DFT results

Compound	Space group	System	Method	Remark	Result
a-InGaZnO (In:Ga:Zn = 3:2:1)	-	Ga atom (bonded to 4 O; 2.84 Å from the defect) at an O vacancy holding one H (charge -1; as H on metal; the missing O was bonded to 1 In, 1 Ga and 1 Zn; nearest metals In at 1.9 Å, Ga at 2.0 Å, Zn at 2.4 Å, In at 2.5 Å and Ga at 3.0 Å)	HSE06 on r2SCAN geometries	such values missed their lab check; a learned potential made the glass; it may ionize in a larger cell; metals trap two of the electrons, and in HSE06 such forms are almost never as stable as charge +1; includes a lasting rearrangement of the glass; the sign means little, as η is near 1	⁷¹Ga C_Q -16.4 MHz
gas-phase oxidative addition Pt(CH3)2(cod) + HBr → PtH(CH3)2(cod)Br	-	cod: 1,5-cyclooctadiene	ωB97M-V//ωB97X-D3(BJ)	-	κ_Eckart (highest TS, 100 °C) 1.1; κ_Eckart (highest TS, 200 °C) 1.1; κ_Eckart (highest TS, 300 °C) 1; κ_Eckart (highest TS, 400 °C) 1
tetragonal BaTiO3	P4mm	Cd on Ti's site	DFT-HSE06	the perfect host is probably unstable at 0 K	distance between Cd and its nearest neighbor O in the 0 charge state 2.15 Å; off-center distance of the Cd dopant, charge state 0 0.08 Å; distance between Cd and its nearest neighbor O in the -2 charge state 2.19 Å; off-center distance of the Cd dopant, charge state -2 0.09 Å
cubic AlSb	#216	cleavage along the (111) plane, cleaved between atomic layers 2.67 Å apart, one surface Al-terminated and the other Sb-terminated	DFT-r2SCAN	-	decohesion stress at 1.05 Å opening without atomic relaxation 11.8 GPa; decohesion stress at 1.4 Å opening without atomic relaxation 9.68 GPa; decohesion stress at 1.9 Å opening without atomic relaxation 5.03 GPa; decohesion stress at 2.6 Å opening without atomic relaxation 1.81 GPa; decohesion stress at 3.6 Å opening without atomic relaxation 0.32 GPa